Relaxed structures from a DFT study of Cl substituting for Al at the coincidence interface of NiAl(110) with two sheets of graphene

They can include metastable forms and reference structures, such as a clean host or a free molecule. Learned potentials proposed many of the starting structures, and made any amorphous part.

A periodic cell (Al53C80ClNi54), relaxed in r2SCAN+rVV10 with the first 58 atoms held:
188
Lattice="8.5725 0 0 0 12.1234 0 -4.1205 0 20.717" pbc="T T T"
C -2.242 1.199 15.523
C -0.816 1.199 15.523
C 2.044 1.199 15.521
C 3.47 1.199 15.521
C -2.959 2.412 15.52
C -0.099 2.412 15.523
C 1.327 2.412 15.523
C 4.187 2.412 15.52
C -2.242 3.624 15.518
C -0.817 3.624 15.521
C 2.045 3.624 15.52
C 3.47 3.624 15.517
C -2.959 4.836 15.518
C -0.098 4.836 15.52
C 1.327 4.836 15.518
C 4.188 4.836 15.517
C -2.242 6.049 15.521
C -0.816 6.049 15.519
C 2.044 6.049 15.517
C 3.47 6.049 15.518
C -2.959 7.262 15.518
C -0.098 7.261 15.52
C 1.327 7.261 15.518
C 4.188 7.262 15.517
C -2.242 8.473 15.518
C -0.817 8.473 15.521
C 2.045 8.473 15.52
C 3.47 8.473 15.517
C -2.959 9.685 15.52
C -0.099 9.686 15.523
C 1.327 9.686 15.523
C 4.187 9.686 15.52
C -2.242 10.898 15.523
C -0.816 10.898 15.523
C 2.044 10.899 15.521
C 3.47 10.899 15.521
C -2.96 12.11 15.522
C -0.098 12.11 15.523
C 1.327 12.11 15.521
C 4.188 12.11 15.52
Al -2.02 2.006 19.077
Al 0.838 2.009 19.075
Al 3.696 2.007 19.075
Al -2.019 6.049 19.073
Al 0.839 6.049 19.079
Al 3.695 6.049 19.073
Al -2.02 10.091 19.077
Al 0.838 10.088 19.075
Al 3.696 10.09 19.075
Ni -3.449 4.03 19.255
Ni -0.593 4.028 19.253
Ni 2.267 4.027 19.254
Ni -3.449 8.068 19.255
Ni -0.593 8.07 19.253
Ni 2.267 8.07 19.254
Ni -3.45 12.11 19.255
Ni -0.588 12.11 19.254
Ni 2.263 12.11 19.255
Al 2.1 4.027 0.443
Al 4.957 4.028 0.445
Al 7.816 4.028 0.446
Al 2.1 8.073 0.441
Al 4.957 8.07 0.442
Al 7.816 8.07 0.443
Al 2.101 12.112 0.445
Al 4.958 12.112 0.448
Al 7.815 12.111 0.446
Ni 0.671 2.009 0.467
Ni 3.529 2.009 0.467
Ni 6.386 2.011 0.473
Ni 6.387 6.048 0.457
Ni 0.674 6.05 0.46
Ni 3.526 6.05 0.46
Ni 0.671 10.092 0.462
Ni 3.53 10.092 0.462
Ni 6.386 10.088 0.466
Ni 0.676 8.07 2.449
Ni 3.524 8.07 2.449
Ni 6.386 8.064 2.448
Al 2.1 2.006 2.475
Al 4.952 2.006 2.477
Al 7.821 2.006 2.477
Ni 0.679 4.026 2.455
Ni 3.521 4.026 2.455
Ni 6.386 4.024 2.455
Al 2.1 6.047 2.463
Al 4.949 6.045 2.457
Al 7.823 6.045 2.458
Al 2.1 10.09 2.467
Al 4.957 10.09 2.467
Al 7.815 10.09 2.467
Ni 0.674 12.112 2.457
Ni 3.525 12.112 2.458
Ni 6.386 12.113 2.456
Ni 6.386 6.037 4.443
Ni 0.688 1.995 4.514
Ni 3.511 1.995 4.513
Ni 6.386 2.003 4.488
Al -0.739 4.017 4.477
Al 2.099 4.02 4.503
Al 4.938 4.017 4.478
Ni 0.691 6.041 4.483
Ni 3.508 6.041 4.483
Al -0.753 8.067 4.464
Al 2.1 8.062 4.486
Al 4.952 8.066 4.465
Ni 0.673 10.075 4.488
Ni 3.527 10.076 4.489
Ni 6.386 10.093 4.486
Al -0.757 12.107 4.478
Al 2.1 12.104 4.483
Al 4.957 12.107 4.478
Ni 6.386 4.011 6.442
Al -0.784 6.046 6.418
Al 4.982 6.046 6.42
Al -0.76 2.002 6.493
Al 4.959 2.002 6.492
Ni 0.672 4.028 6.519
Ni 3.526 4.028 6.519
Ni 0.672 8.064 6.5
Ni 3.526 8.063 6.5
Ni 6.386 8.096 6.451
Al -0.754 10.1 6.49
Al 2.1 10.101 6.486
Al 4.953 10.1 6.491
Ni 0.674 12.106 6.485
Ni 3.525 12.106 6.485
Ni 6.385 12.114 6.492
Al 2.1 2.037 6.567
Al 2.099 6.025 6.553
Ni 0.588 1.991 8.414
Ni 3.611 1.991 8.414
Ni 6.385 2.006 8.418
Ni 0.36 6.098 8.397
Ni 3.837 6.1 8.398
Ni 6.386 6.078 8.36
Ni 0.675 10.119 8.409
Ni 3.525 10.119 8.409
Ni 6.386 10.144 8.402
Al 2.099 8.159 8.532
Al -0.756 0.002 8.611
Al 2.1 0.013 8.598
Al 4.954 0.001 8.612
Al -0.796 4.013 8.576
Al 4.993 4.015 8.575
Al -0.808 8.154 8.588
Al 5.007 8.154 8.588
Cl 2.097 6.134 9.737
C 1.327 0.021 12.147
C 2.752 0.021 12.146
C -1.534 0.021 12.151
C 5.613 0.021 12.151
C -0.816 1.234 12.16
C 0.609 1.234 12.155
C 3.471 1.235 12.155
C 4.895 1.234 12.16
C -1.534 2.446 12.192
C 1.328 2.447 12.197
C 2.752 2.447 12.197
C 5.614 2.446 12.193
C -0.816 3.659 12.247
C 4.896 3.658 12.249
C -1.534 9.719 12.207
C 1.328 9.719 12.23
C 2.752 9.719 12.231
C 5.614 9.718 12.208
C -0.815 10.931 12.17
C 0.609 10.93 12.171
C 3.47 10.93 12.172
C 4.895 10.931 12.17
C 0.61 3.659 12.267
C 3.47 3.659 12.271
C -1.534 4.87 12.291
C 5.614 4.87 12.294
C -0.815 6.082 12.334
C 4.895 6.082 12.34
C -1.534 7.295 12.302
C 5.614 7.295 12.305
C -0.816 8.507 12.267
C 0.61 8.507 12.297
C 3.47 8.506 12.301
C 4.896 8.507 12.269
C 1.327 4.868 12.37
C 2.753 4.868 12.374
C 0.607 6.082 12.393
C 3.473 6.082 12.403
C 1.327 7.297 12.394
C 2.753 7.297 12.398

A periodic cell (Al53C80ClNi54), relaxed in r2SCAN+rVV10 with the first 58 atoms held:
188
Lattice="8.5725 0 0 0 12.1234 0 -4.1205 0 20.717" pbc="T T T"
C -2.242 1.199 15.523
C -0.816 1.199 15.523
C 2.044 1.199 15.521
C 3.47 1.199 15.521
C -2.959 2.412 15.52
C -0.099 2.412 15.523
C 1.327 2.412 15.523
C 4.187 2.412 15.52
C -2.242 3.624 15.518
C -0.817 3.624 15.521
C 2.045 3.624 15.52
C 3.47 3.624 15.517
C -2.959 4.836 15.518
C -0.098 4.836 15.52
C 1.327 4.836 15.518
C 4.188 4.836 15.517
C -2.242 6.049 15.521
C -0.816 6.049 15.519
C 2.044 6.049 15.517
C 3.47 6.049 15.518
C -2.959 7.262 15.518
C -0.098 7.261 15.52
C 1.327 7.261 15.518
C 4.188 7.262 15.517
C -2.242 8.473 15.518
C -0.817 8.473 15.521
C 2.045 8.473 15.52
C 3.47 8.473 15.517
C -2.959 9.685 15.52
C -0.099 9.686 15.523
C 1.327 9.686 15.523
C 4.187 9.686 15.52
C -2.242 10.898 15.523
C -0.816 10.898 15.523
C 2.044 10.899 15.521
C 3.47 10.899 15.521
C -2.96 12.11 15.522
C -0.098 12.11 15.523
C 1.327 12.11 15.521
C 4.188 12.11 15.52
Al -2.02 2.006 19.077
Al 0.838 2.009 19.075
Al 3.696 2.007 19.075
Al -2.019 6.049 19.073
Al 0.839 6.049 19.079
Al 3.695 6.049 19.073
Al -2.02 10.091 19.077
Al 0.838 10.088 19.075
Al 3.696 10.09 19.075
Ni -3.449 4.03 19.255
Ni -0.593 4.028 19.253
Ni 2.267 4.027 19.254
Ni -3.449 8.068 19.255
Ni -0.593 8.07 19.253
Ni 2.267 8.07 19.254
Ni -3.45 12.11 19.255
Ni -0.588 12.11 19.254
Ni 2.263 12.11 19.255
Al 2.101 4.03 0.445
Al 4.96 4.03 0.444
Al 7.817 4.031 0.442
Al 2.102 8.069 0.446
Al 4.959 8.069 0.445
Al 7.817 8.069 0.446
Al 2.102 12.11 0.442
Al 4.96 12.11 0.444
Al 7.816 12.108 0.441
Ni 0.671 2.007 0.46
Ni 3.531 2.009 0.456
Ni 6.39 2.007 0.459
Ni 0.673 6.049 0.466
Ni 3.53 6.047 0.472
Ni 6.389 6.049 0.467
Ni 0.673 10.089 0.462
Ni 3.531 10.092 0.466
Ni 6.388 10.088 0.462
Ni 0.669 12.112 2.449
Ni 3.532 12.118 2.448
Ni 6.394 12.112 2.449
Al 2.095 2.013 2.457
Al 4.969 2.014 2.457
Al 7.818 2.012 2.462
Ni 0.666 4.032 2.454
Ni 3.532 4.034 2.454
Ni 6.397 4.033 2.454
Al 2.097 6.053 2.476
Al 4.966 6.053 2.475
Al 7.819 6.053 2.474
Ni 0.671 8.07 2.457
Ni 3.532 8.069 2.456
Ni 6.392 8.07 2.457
Al 2.103 10.092 2.467
Al 4.961 10.092 2.467
Al 7.818 10.092 2.467
Ni 3.535 2.024 4.441
Ni 0.655 2.019 4.481
Ni 6.41 2.02 4.482
Al -0.753 4.041 4.502
Al 2.085 4.044 4.476
Al 4.981 4.044 4.476
Ni 0.659 6.065 4.513
Ni 3.533 6.058 4.487
Ni 6.407 6.066 4.511
Al -0.754 8.081 4.482
Al 2.104 8.077 4.478
Al 4.962 8.077 4.478
Ni 0.673 10.108 4.488
Ni 3.533 10.091 4.487
Ni 6.392 10.108 4.49
Al -0.753 12.122 4.486
Al 2.099 12.117 4.464
Al 4.967 12.117 4.465
Al 2.134 2.016 6.414
Al 4.938 2.016 6.421
Ni 3.535 4.051 6.439
Ni 3.534 12.089 6.45
Ni 0.675 -0.001 6.499
Ni 6.395 0 6.502
Ni 0.675 4.034 6.517
Ni 6.394 4.034 6.518
Al 2.107 6.06 6.493
Al 4.96 6.06 6.49
Ni 0.672 8.08 6.484
Ni 3.534 8.072 6.492
Ni 6.394 8.08 6.484
Al -0.753 10.086 6.487
Al 2.101 10.086 6.491
Al 4.966 10.086 6.493
Al -0.752 2.037 6.551
Al -0.753 6.026 6.564
Ni 0.989 1.966 8.388
Ni 3.534 1.985 8.361
Ni 6.088 1.963 8.398
Ni 0.756 6.07 8.413
Ni 3.538 6.06 8.418
Ni 6.308 6.072 8.41
Ni 3.532 10.041 8.403
Ni 0.674 10.07 8.409
Ni 6.396 10.071 8.412
Al -0.75 12.033 8.536
Al 4.927 4.047 8.573
Al 2.146 4.052 8.571
Al -0.753 8.052 8.595
Al 2.1 8.059 8.609
Al 4.968 8.064 8.613
Al 2.156 12.034 8.588
Al 4.913 12.033 8.586
Cl -0.739 1.955 9.732
C -1.638 7.289 12.146
C 1.223 7.289 12.144
C 2.648 7.289 12.146
C -1.638 4.863 12.245
C 1.222 4.863 12.222
C 2.648 4.864 12.211
C 5.509 4.865 12.232
C -0.92 6.075 12.175
C 0.504 6.076 12.17
C 3.367 6.076 12.168
C 4.79 6.076 12.175
C 5.509 7.289 12.15
C -0.92 8.503 12.151
C 0.505 8.503 12.152
C 3.366 8.503 12.152
C 4.791 8.503 12.152
C -1.639 9.717 12.192
C 1.223 9.716 12.186
C 2.648 9.716 12.181
C 5.51 9.716 12.188
C 3.367 10.928 12.223
C 4.791 10.928 12.232
C 1.222 0.016 12.312
C 2.648 0.016 12.275
C 5.51 0.016 12.308
C 3.367 1.229 12.305
C 4.791 1.229 12.328
C 2.647 2.44 12.308
C -0.921 3.654 12.348
C 0.504 3.653 12.317
C 3.366 3.652 12.263
C 4.791 3.652 12.281
C -0.92 10.928 12.266
C 0.504 10.927 12.254
C -1.638 0.016 12.354
C -0.921 1.226 12.45
C 0.505 1.227 12.403
C -1.641 2.442 12.43
C 1.223 2.44 12.356
C 5.51 2.441 12.359

A periodic cell (Al53C80ClNi54), relaxed in r2SCAN+rVV10 with the first 58 atoms held:
188
Lattice="8.5725 0 0 0 12.1234 0 -4.1205 0 20.717" pbc="T T T"
C -2.242 1.199 15.523
C -0.816 1.199 15.523
C 2.044 1.199 15.521
C 3.47 1.199 15.521
C -2.959 2.412 15.52
C -0.099 2.412 15.523
C 1.327 2.412 15.523
C 4.187 2.412 15.52
C -2.242 3.624 15.518
C -0.817 3.624 15.521
C 2.045 3.624 15.52
C 3.47 3.624 15.517
C -2.959 4.836 15.518
C -0.098 4.836 15.52
C 1.327 4.836 15.518
C 4.188 4.836 15.517
C -2.242 6.049 15.521
C -0.816 6.049 15.519
C 2.044 6.049 15.517
C 3.47 6.049 15.518
C -2.959 7.262 15.518
C -0.098 7.261 15.52
C 1.327 7.261 15.518
C 4.188 7.262 15.517
C -2.242 8.473 15.518
C -0.817 8.473 15.521
C 2.045 8.473 15.52
C 3.47 8.473 15.517
C -2.959 9.685 15.52
C -0.099 9.686 15.523
C 1.327 9.686 15.523
C 4.187 9.686 15.52
C -2.242 10.898 15.523
C -0.816 10.898 15.523
C 2.044 10.899 15.521
C 3.47 10.899 15.521
C -2.96 12.11 15.522
C -0.098 12.11 15.523
C 1.327 12.11 15.521
C 4.188 12.11 15.52
Al -2.02 2.006 19.077
Al 0.838 2.009 19.075
Al 3.696 2.007 19.075
Al -2.019 6.049 19.073
Al 0.839 6.049 19.079
Al 3.695 6.049 19.073
Al -2.02 10.091 19.077
Al 0.838 10.088 19.075
Al 3.696 10.09 19.075
Ni -3.449 4.03 19.255
Ni -0.593 4.028 19.253
Ni 2.267 4.027 19.254
Ni -3.449 8.068 19.255
Ni -0.593 8.07 19.253
Ni 2.267 8.07 19.254
Ni -3.45 12.11 19.255
Ni -0.588 12.11 19.254
Ni 2.263 12.11 19.255
Al 2.102 4.026 0.447
Al 4.959 4.026 0.446
Al 7.817 4.025 0.446
Al 2.101 8.067 0.443
Al 4.96 8.066 0.442
Al 7.817 8.065 0.441
Al 2.101 12.11 0.445
Al 4.96 12.11 0.447
Al 7.816 12.111 0.443
Ni 0.673 2.005 0.467
Ni 3.531 2.004 0.473
Ni 6.388 2.006 0.467
Ni 0.674 6.045 0.461
Ni 3.53 6.049 0.465
Ni 6.389 6.045 0.461
Ni 0.671 10.087 0.46
Ni 3.531 10.089 0.457
Ni 6.39 10.087 0.459
Ni 0.67 8.066 2.449
Ni 3.533 8.072 2.447
Ni 6.394 8.066 2.448
Al 2.097 2.006 2.477
Al 4.967 2.006 2.477
Al 7.818 2.006 2.476
Ni 0.671 4.024 2.458
Ni 3.532 4.022 2.456
Ni 6.393 4.024 2.457
Al 2.103 6.045 2.467
Al 4.961 6.045 2.466
Al 7.819 6.045 2.467
Al 2.096 10.091 2.457
Al 4.969 10.091 2.457
Al 7.818 10.089 2.462
Ni 0.666 12.109 2.455
Ni 3.532 12.111 2.456
Ni 6.398 12.11 2.456
Ni 3.535 10.097 4.443
Ni 0.658 2.015 4.514
Ni 3.533 2.007 4.488
Ni 6.408 2.015 4.514
Al -0.753 4.03 4.483
Al 2.104 4.027 4.479
Al 4.962 4.027 4.478
Ni 3.533 6.04 4.486
Ni 0.674 6.058 4.488
Ni 6.392 6.058 4.488
Al -0.753 8.071 4.485
Al 2.1 8.067 4.464
Al 4.967 8.067 4.465
Ni 0.655 10.092 4.482
Ni 6.411 10.093 4.484
Al -0.753 12.114 4.504
Al 2.085 12.117 4.476
Al 4.982 12.117 4.478
Al 2.134 10.086 6.415
Al 4.939 10.087 6.423
Ni 3.534 12.121 6.441
Al 2.108 2.007 6.492
Al 4.961 2.007 6.493
Ni 0.672 4.026 6.486
Ni 3.535 4.018 6.493
Ni 6.394 4.026 6.485
Al -0.753 6.032 6.485
Al 2.102 6.032 6.492
Al 4.967 6.033 6.491
Ni 3.535 8.036 6.45
Ni 0.676 8.068 6.498
Ni 6.394 8.07 6.5
Ni 0.676 12.104 6.519
Ni 6.395 12.104 6.521
Al -0.752 1.972 6.569
Al -0.751 10.107 6.553
Ni 0.763 2.017 8.415
Ni 3.534 2.004 8.419
Ni 6.307 2.017 8.415
Ni 0.67 6.015 8.41
Ni 3.538 5.986 8.404
Ni 6.396 6.014 8.408
Ni 0.991 10.032 8.391
Ni 6.088 10.031 8.402
Ni 3.534 10.053 8.362
Al -0.751 7.975 8.532
Al -0.752 3.994 8.598
Al 2.102 4.01 8.61
Al 4.968 4.007 8.616
Al 2.157 7.975 8.587
Al 4.914 7.979 8.587
Al 2.145 12.118 8.576
Al 4.927 12.116 8.573
Cl -0.735 10.006 9.735
C -0.871 1.237 12.23
C 0.553 1.238 12.222
C 3.415 1.238 12.206
C 4.84 1.238 12.214
C -1.59 2.449 12.171
C 1.272 2.45 12.171
C 2.697 2.45 12.17
C 5.559 2.45 12.174
C -0.871 3.663 12.152
C 0.554 3.663 12.154
C 3.415 3.663 12.154
C 4.84 3.663 12.153
C -1.589 4.878 12.169
C 1.272 4.877 12.166
C 2.697 4.877 12.163
C 5.558 4.877 12.168
C -0.871 6.09 12.221
C 0.553 6.089 12.212
C 3.415 6.09 12.194
C 4.839 6.089 12.203
C 2.696 7.301 12.242
C -1.589 0.026 12.321
C 1.271 0.025 12.284
C 2.697 0.026 12.257
C 5.558 0.026 12.287
C -1.589 7.301 12.294
C 1.271 7.302 12.263
C 5.558 7.3 12.271
C 3.415 8.513 12.286
C 4.839 8.513 12.308
C 2.695 9.726 12.315
C 3.415 10.937 12.298
C 4.839 10.937 12.322
C -0.873 8.511 12.393
C 0.552 8.512 12.353
C -1.593 9.725 12.446
C 1.271 9.726 12.363
C 5.559 9.725 12.373
C -0.873 10.941 12.429
C 0.553 10.939 12.383

A periodic cell (Al53C80ClNi54), relaxed in r2SCAN+rVV10 with the first 58 atoms held:
188
Lattice="8.5725 0 0 0 12.1234 0 -4.1205 0 20.717" pbc="T T T"
C -2.242 1.199 15.523
C -0.816 1.199 15.523
C 2.044 1.199 15.521
C 3.47 1.199 15.521
C -2.959 2.412 15.52
C -0.099 2.412 15.523
C 1.327 2.412 15.523
C 4.187 2.412 15.52
C -2.242 3.624 15.518
C -0.817 3.624 15.521
C 2.045 3.624 15.52
C 3.47 3.624 15.517
C -2.959 4.836 15.518
C -0.098 4.836 15.52
C 1.327 4.836 15.518
C 4.188 4.836 15.517
C -2.242 6.049 15.521
C -0.816 6.049 15.519
C 2.044 6.049 15.517
C 3.47 6.049 15.518
C -2.959 7.262 15.518
C -0.098 7.261 15.52
C 1.327 7.261 15.518
C 4.188 7.262 15.517
C -2.242 8.473 15.518
C -0.817 8.473 15.521
C 2.045 8.473 15.52
C 3.47 8.473 15.517
C -2.959 9.685 15.52
C -0.099 9.686 15.523
C 1.327 9.686 15.523
C 4.187 9.686 15.52
C -2.242 10.898 15.523
C -0.816 10.898 15.523
C 2.044 10.899 15.521
C 3.47 10.899 15.521
C -2.96 12.11 15.522
C -0.098 12.11 15.523
C 1.327 12.11 15.521
C 4.188 12.11 15.52
Al -2.02 2.006 19.077
Al 0.838 2.009 19.075
Al 3.696 2.007 19.075
Al -2.019 6.049 19.073
Al 0.839 6.049 19.079
Al 3.695 6.049 19.073
Al -2.02 10.091 19.077
Al 0.838 10.088 19.075
Al 3.696 10.09 19.075
Ni -3.449 4.03 19.255
Ni -0.593 4.028 19.253
Ni 2.267 4.027 19.254
Ni -3.449 8.068 19.255
Ni -0.593 8.07 19.253
Ni 2.267 8.07 19.254
Ni -3.45 12.11 19.255
Ni -0.588 12.11 19.254
Ni 2.263 12.11 19.255
Al 2.101 4.026 0.444
Al 4.957 4.028 0.445
Al 7.816 4.028 0.446
Al 2.1 8.066 0.447
Al 4.958 8.066 0.446
Al 7.815 8.066 0.447
Al 2.101 12.108 0.442
Al 4.957 12.109 0.445
Al 7.815 12.11 0.443
Ni 0.671 2.005 0.465
Ni 3.53 2.005 0.465
Ni 6.386 2.008 0.468
Ni 0.672 6.046 0.468
Ni 3.528 6.046 0.468
Ni 6.388 6.048 0.468
Ni 0.671 10.087 0.464
Ni 3.53 10.087 0.464
Ni 6.387 10.089 0.461
Al 2.1 2.006 2.47
Al 4.954 2.008 2.471
Al 7.819 2.009 2.471
Ni 0.676 4.021 2.455
Ni 3.525 4.021 2.455
Ni 6.386 4.027 2.455
Al 2.1 6.048 2.475
Al 4.957 6.048 2.473
Al 7.816 6.048 2.474
Ni 0.67 8.069 2.459
Ni 3.531 8.068 2.459
Ni 6.386 8.07 2.46
Al 2.1 10.089 2.467
Al 4.961 10.089 2.466
Al 7.812 10.09 2.466
Ni 0.674 12.11 2.452
Ni 3.526 12.11 2.452
Ni 6.387 12.113 2.451
Ni 0.683 2.022 4.499
Ni 3.517 2.022 4.499
Ni 6.387 2.009 4.482
Al -0.757 4.034 4.476
Al 2.1 4.035 4.488
Al 4.957 4.034 4.476
Ni 6.386 6.048 4.497
Ni 0.673 6.062 4.497
Ni 3.527 6.062 4.497
Al -0.758 8.073 4.485
Al 2.1 8.075 4.484
Al 4.958 8.073 4.485
Ni 0.666 10.098 4.477
Ni 3.535 10.098 4.476
Ni 6.386 10.097 4.492
Al -0.748 12.117 4.472
Al 2.1 12.121 4.485
Al 4.948 12.117 4.472
Ni 6.386 12.101 6.446
Al -0.767 2.011 6.485
Al 4.968 2.011 6.485
Ni 0.664 4.034 6.479
Ni 3.536 4.033 6.479
Ni 6.386 4.031 6.488
Al 2.1 6.039 6.509
Al -0.755 6.053 6.505
Al 4.955 6.053 6.506
Ni 0.68 8.085 6.505
Ni 3.521 8.085 6.506
Ni 6.386 8.064 6.49
Al -0.756 10.085 6.502
Al 2.101 10.115 6.461
Al 4.955 10.085 6.502
Ni 0.656 12.116 6.479
Ni 3.545 12.117 6.478
Al 2.1 1.98 6.562
Ni 0.56 2.027 8.402
Ni 3.64 2.027 8.402
Ni 6.387 1.995 8.424
Ni 0.652 6.009 8.426
Ni 3.548 6.009 8.425
Ni 6.387 6.037 8.418
Ni 0.695 10.024 8.406
Ni 3.505 10.026 8.408
Ni 6.385 10.076 8.411
Al -0.78 12.09 8.543
Al 4.98 12.091 8.544
Al -0.772 4.018 8.614
Al 2.1 3.999 8.572
Al 4.972 4.018 8.615
Al 2.1 7.952 8.572
Al -0.761 8.05 8.6
Al 4.96 8.05 8.6
Cl 2.097 11.212 9.629
C -1.519 4.86 12.149
C 1.342 4.859 12.146
C 2.767 4.859 12.146
C 5.628 4.86 12.149
C -1.52 2.433 12.199
C 1.343 2.433 12.215
C 2.767 2.433 12.215
C 5.629 2.433 12.2
C -0.801 3.646 12.164
C 0.624 3.646 12.166
C 3.485 3.646 12.166
C 4.91 3.646 12.164
C -0.8 6.072 12.158
C 0.624 6.072 12.155
C 3.486 6.072 12.156
C 4.91 6.072 12.157
C -1.519 7.285 12.182
C 1.342 7.285 12.196
C 2.767 7.285 12.195
C 5.628 7.285 12.183
C -0.801 8.497 12.229
C 0.625 8.498 12.25
C 4.91 8.497 12.23
C -1.52 0.01 12.283
C 5.629 0.01 12.284
C -0.801 1.222 12.254
C 0.624 1.221 12.278
C 3.485 1.221 12.281
C 4.91 1.222 12.256
C 3.485 8.498 12.251
C -1.52 9.709 12.266
C 1.342 9.708 12.332
C 2.767 9.708 12.334
C 5.629 9.709 12.268
C -0.8 10.921 12.307
C 4.909 10.921 12.309
C 1.342 0.012 12.364
C 2.768 0.012 12.367
C 0.623 10.921 12.357
C 3.486 10.921 12.362

A periodic cell (Al53C80ClNi54), relaxed in r2SCAN+rVV10 with the first 58 atoms held:
188
Lattice="8.5725 0 0 0 12.1234 0 -4.1205 0 20.717" pbc="T T T"
C -2.242 1.199 15.523
C -0.816 1.199 15.523
C 2.044 1.199 15.521
C 3.47 1.199 15.521
C -2.959 2.412 15.52
C -0.099 2.412 15.523
C 1.327 2.412 15.523
C 4.187 2.412 15.52
C -2.242 3.624 15.518
C -0.817 3.624 15.521
C 2.045 3.624 15.52
C 3.47 3.624 15.517
C -2.959 4.836 15.518
C -0.098 4.836 15.52
C 1.327 4.836 15.518
C 4.188 4.836 15.517
C -2.242 6.049 15.521
C -0.816 6.049 15.519
C 2.044 6.049 15.517
C 3.47 6.049 15.518
C -2.959 7.262 15.518
C -0.098 7.261 15.52
C 1.327 7.261 15.518
C 4.188 7.262 15.517
C -2.242 8.473 15.518
C -0.817 8.473 15.521
C 2.045 8.473 15.52
C 3.47 8.473 15.517
C -2.959 9.685 15.52
C -0.099 9.686 15.523
C 1.327 9.686 15.523
C 4.187 9.686 15.52
C -2.242 10.898 15.523
C -0.816 10.898 15.523
C 2.044 10.899 15.521
C 3.47 10.899 15.521
C -2.96 12.11 15.522
C -0.098 12.11 15.523
C 1.327 12.11 15.521
C 4.188 12.11 15.52
Al -2.02 2.006 19.077
Al 0.838 2.009 19.075
Al 3.696 2.007 19.075
Al -2.019 6.049 19.073
Al 0.839 6.049 19.079
Al 3.695 6.049 19.073
Al -2.02 10.091 19.077
Al 0.838 10.088 19.075
Al 3.696 10.09 19.075
Ni -3.449 4.03 19.255
Ni -0.593 4.028 19.253
Ni 2.267 4.027 19.254
Ni -3.449 8.068 19.255
Ni -0.593 8.07 19.253
Ni 2.267 8.07 19.254
Ni -3.45 12.11 19.255
Ni -0.588 12.11 19.254
Ni 2.263 12.11 19.255
Al 2.101 4.026 0.444
Al 4.959 4.027 0.443
Al 7.816 4.025 0.443
Al 2.1 8.069 0.446
Al 4.959 8.068 0.445
Al 7.816 8.067 0.445
Al 2.102 12.107 0.446
Al 4.958 12.107 0.448
Al 7.815 12.106 0.447
Ni 0.672 2.004 0.464
Ni 3.531 2.007 0.461
Ni 6.387 2.004 0.464
Ni 0.673 6.045 0.464
Ni 3.529 6.048 0.468
Ni 6.388 6.046 0.465
Ni 0.672 10.086 0.469
Ni 3.53 10.088 0.468
Ni 6.388 10.086 0.469
Al 2.105 2.006 2.466
Al 4.956 2.006 2.466
Al 7.817 2.005 2.468
Ni 0.67 4.026 2.453
Ni 3.531 4.029 2.45
Ni 6.39 4.026 2.453
Al 2.098 6.048 2.471
Al 4.963 6.048 2.471
Al 7.817 6.045 2.47
Ni 0.668 8.06 2.456
Ni 3.53 8.066 2.456
Ni 6.393 8.06 2.455
Al 2.101 10.087 2.474
Al 4.96 10.087 2.474
Al 7.817 10.088 2.475
Ni 0.675 12.108 2.46
Ni 3.53 12.109 2.461
Ni 6.386 12.108 2.46
Ni 0.679 2.014 4.477
Ni 3.532 2.012 4.493
Ni 6.383 2.014 4.478
Al -0.756 4.037 4.487
Al 2.093 4.032 4.472
Al 4.97 4.032 4.473
Ni 3.531 6.048 4.482
Ni 0.661 6.061 4.5
Ni 6.4 6.061 4.5
Al -0.755 8.074 4.489
Al 2.101 8.073 4.477
Al 4.96 8.073 4.477
Ni 0.672 10.101 4.498
Ni 3.531 10.087 4.497
Ni 6.39 10.1 4.498
Al -0.755 12.114 4.485
Al 2.103 12.112 4.486
Al 4.959 12.112 4.486
Ni 3.532 4.016 6.447
Ni 0.666 -0.001 6.506
Ni 6.397 -0.001 6.506
Al -0.755 2.03 6.463
Al 2.103 1.999 6.501
Al 4.962 2 6.505
Ni 0.691 4.031 6.478
Ni 6.373 4.032 6.482
Al 2.113 6.049 6.486
Al 4.949 6.05 6.484
Ni 0.681 8.072 6.48
Ni 3.531 8.07 6.488
Ni 6.381 8.072 6.48
Al -0.755 10.077 6.509
Al 2.1 10.091 6.506
Al 4.962 10.091 6.506
Ni 3.532 12.101 6.491
Al -0.755 6.018 6.564
Ni 0.658 1.933 8.405
Ni 6.414 1.943 8.41
Ni 3.53 1.991 8.413
Ni 3.533 6.032 8.425
Ni 0.786 6.066 8.405
Ni 6.273 6.067 8.401
Ni 0.692 10.046 8.425
Ni 6.372 10.046 8.425
Ni 3.531 10.077 8.421
Al 2.126 4.006 8.543
Al 4.938 4.005 8.547
Al -0.755 8.036 8.577
Al 2.118 8.056 8.611
Al 4.945 8.059 8.616
Al -0.756 11.99 8.572
Al 2.108 12.085 8.602
Al 4.96 12.088 8.6
Cl -0.736 3.122 9.627
C -0.826 6.049 12.246
C 0.598 6.05 12.233
C 3.461 6.049 12.21
C 4.885 6.049 12.221
C -1.544 7.261 12.183
C 1.317 7.262 12.178
C 2.742 7.262 12.174
C 5.603 7.261 12.182
C -0.826 8.475 12.154
C 0.599 8.475 12.155
C 3.46 8.475 12.154
C 4.885 8.475 12.154
C -1.545 9.689 12.156
C 1.317 9.688 12.156
C 2.741 9.688 12.155
C 5.604 9.688 12.157
C -0.826 10.901 12.188
C 0.598 10.901 12.183
C 3.46 10.901 12.175
C 4.885 10.901 12.18
C -1.544 12.114 12.242
C 1.316 12.114 12.224
C 2.741 12.114 12.211
C 5.603 12.113 12.23
C -0.827 1.202 12.324
C 0.598 1.202 12.297
C 3.46 1.203 12.253
C 4.885 1.202 12.271
C 1.317 2.415 12.328
C 2.741 2.414 12.289
C 5.605 2.413 12.335
C 3.461 3.626 12.285
C 4.885 3.626 12.304
C -1.544 4.838 12.329
C 1.317 4.837 12.287
C 2.742 4.838 12.257
C 5.604 4.838 12.288
C -1.546 2.413 12.394
C -0.827 3.628 12.412
C 0.598 3.627 12.368
